WC predicts that CoPt4Zn (space group P4/mmm) has a density of states within about 0.4 eV of the Fermi level of 0.815 states/eV per atom, a spin polarisation near the Fermi level of -28.61 % and a largest spin moment on one atom of 2.011 μB.